DFT results

Sb-doped CdTe (F-43m, 2.3×10²⁰ cm⁻³, 1.56% of Te sites substituted), periodic array of neutral dopants, at the undoped r2SCAN+rVV10 lattice, no spin-orbit coupling
functional: TASK on r2SCAN geometries
remark: not checked against measurements; its carriers are neither clearly free nor bound; the valence band edge is ill-defined
average energy of the Sb p-derived valence-band level, referenced to the valence band maximum: -0.13 eV
bottom of the Sb p level in the valence band (above the valence band edge): -0.20 eV
top of the antimony p level in the valence band, referenced to the valence band top: -0.06 eV
filling of the Sb p level in the valence band: 100 %
share on Sb of the Sb p level in the valence band: 29 %